Calculated properties

AlN, Ru_Al center, charge -2, spin 3/2, about C3v symmetry, nucleus: Al with 4 N at 1.87 to 1.91 Å, 5.26 Å from the atom with the most spin, mean of 6 alike; HSE06 (remark: the isotropic part lacks core polarization); ²⁷Al principal hyperfine constant Aii (smallest in magnitude) 1.38 MHz; intermediate-magnitude principal component of A(²⁷Al) 1.43 MHz; largest-magnitude principal component of A(²⁷Al) 2.03 MHz
alpha-Al2O3, Ga_Al–O_i pair, charge -1, spin 1/2, about C1 symmetry, nucleus: Al with 6 O at 1.84 to 2.04 Å, 2.73 Å from the atom with the most spin; HSE06 (remark: this charge is never the stable one; the isotropic part lacks core polarization); ²⁷Al principal hyperfine constant Aii (smallest in magnitude) -10.1 MHz; intermediate-magnitude principal component of A(²⁷Al) -12.0 MHz; largest-magnitude principal component of A(²⁷Al) -12.6 MHz